First-principles data

compound  space group  system  theory  remark  result
InAl$_{3}$PAs$_{3}$ (11$\bar{2}$0)  P3m1, #156  8.1-Å-thick slab  DFT-r2SCAN  -  electron affinity χ 3.7 eV
Y3In3SeS5  Cm  -  PET-OMat-S (machine-learned potential)  doubtful: the cells may differ in a second way, such as a distortion that only some of them made, so their differences needn't come from the stated change  volume per atom 27 A^3/atom
TiVCrMn (110)  P4mm, #99  8.2-Å-thick slab  DFT-HSE06  doubtful: a missing or small moment may come from starting with too little spin, or none  density of electronic states g(E) within roughly 0.2 eV on either side of the Fermi level 0.773 states/eV per atom
ordered Mg$_{0.625}$Zn$_{0.375}$O  Pm, #6  neutral O vacancy defect (v$_{O}$) (site 6 of 8), 32 atoms/cell  DFT-r2SCAN  -  mean radial displacement of the defect's first coordination shell (positive outward) -0.043 Å; largest displacement magnitude among host-lattice atoms 0.462 Å
LaTiAlGe$_{2}$ (100)  I$\bar{4}$m2, #119  10.2-Å-thick slab  DFT (LDA)  -  density of electronic states g(E) within roughly 0.2 eV on either side of the Fermi level 0.852 states/eV per atom
Ag$_{3}$Ga$_{2}$AlS$_{6}$  I$\bar{4}$, #82  -  DFT-PBEsol  -  electron band mass 0.16 m0
R-phase BFO  -  Bi-site Te (Te$_{Bi}$), 1-in-6 replacement  DFT-PBEsol  -  substitutional energy 1.6 eV
K$_{2}$AlH$_{5}$  P4/mmm, #123  neutral H vacancy defect (v$_{H}$) (2-fold site), 32 atoms/cell  r2SCAN+D3(BJ)  -  net spin magnetic moment per cell 1 μ_B; max. atomic spin moment m$_{s}$ 0.023 μ_B
Ru$_{2}$Co$_{3}$  Immm, #71  -  DFT-PBEsol  -  E$_{f}$ 0.1 eV atom⁻¹
NbPt$_{3}$  P2$_{1}$/m, #11  Nb-site Ag (Ag$_{Nb}$) (site 2 of 2), 1-in-8 replacement  DFT-PBEsol  -  density of electronic states g(E) within roughly 0.4 eV on either side of the Fermi level 0.632 states/eV per atom
ScSbO$_{4}$ (001)  P2$_{1}$/c, #14  5.3-Å-thick slab  SCAN+rVV10  doubtful: it includes the strain energy of another functional's geometry  γ$_{surf}$ 1.7 J m⁻²
VSCl  C2/m, #12  -  rVV10  -  density of electronic states g(E) within roughly 0.2 eV on either side of the Fermi level 0.707 states/eV per atom; G$_{H}$ 17.52 GPa; Young's modulus (Voigt–Reuss–Hill average) 45.88 GPa; Poisson's ratio (Hill) 0.309
orthorhombic Ti$_{3}$Sn (010)  -  15.6-Å-thick slab  DFT-HSE06  -  work function 4.0 eV
Mg3Zr4  P63/m  Al substituting for Mg, 1 in 12  DFT-r2SCAN  -  a-axis lattice constant 8.530 Å; unit-cell edge length c 4.992 Å; ⟨d$_{NN}$⟩ (dopant site, 12-fold coordination) 3.124 Å; volumetric strain based on volume per atom -1.148 %
Mo3S3I  R-3  neutral I vacancy, 28-atom cell  DFT-r2SCAN  -  mean radial displacement of the defect's first coordination shell (positive outward) 0.047 Å; largest displacement magnitude among host-lattice atoms 0.064 Å
Ca$_{3}$NiIn$_{3}$Ge$_{2}$ (10$\bar{1}$0)  P$\bar{6}$2m, #189  6.3-Å-thick slab  r2SCAN+rVV10  -  density of electronic states g(E) within roughly 0.2 eV on either side of the Fermi level 0.829 states/eV per atom
Ca$_{2}$H$_{3}$Br (10$\bar{1}$0)  P$\bar{3}$m1, #164  10.0-Å-thick slab  MGGAC  -  electron affinity χ 0.8 eV
Cs$_{4}$Pb$_{4}$I$_{3}$Cl$_{9}$  Pm, #6  -  PET-MAD-S 1.6 (machine-learned potential)  -  G$_{H}$ 7.08 GPa; Young's modulus (Voigt–Reuss–Hill average) 18.38 GPa; frequency of the highest optical mode at Γ in the computed cell 220.2 cm-1; formation energy referenced to the Pnma phases of CsPbI$_{3}$ and CsPbCl$_{3}$ 15.72 meV per atom; Poisson's ratio (Hill) 0.297; longitudinal wave velocity of the polycrystalline aggregate 2.315 km s⁻¹
Cd$_{4}$ZnSe$_{2}$Te$_{3}$ (11$\bar{2}$0)  R3m, #160  6.6-Å-thick slab  optPBE-vdW  -  ionization energy 5.6 eV
Y3AuAl3Ge2  P-62m  (10-10) surface, 6.0 Å film  DFT-HSE06  -  work function 3.0 eV
Hf$_{2}$NiC (001)  Cmcm, #63  10.1-Å-thick slab  DFT-HSE06  -  theoretical energy band gap 0.0 eV
BaSrRhGe  R3m, #160  -  r2SCAN+SOC  -  density of electronic states g(E) within roughly 0.4 eV on either side of the Fermi level 0.890 states/eV per atom
Fe3Co2Ni2  R3m  -  DFT-r2SCAN  -  magnetic moment per atom 1.9 Bohr magnetons per atom
Hf2S3Se  P3m1  As substituting for S (site 1 of 3), 1 in 12  rev-vdW-DF2  doubtful  net spin magnetic moment per cell 0.292 μ_B; max. atomic spin moment m$_{s}$ 0.070 μ_B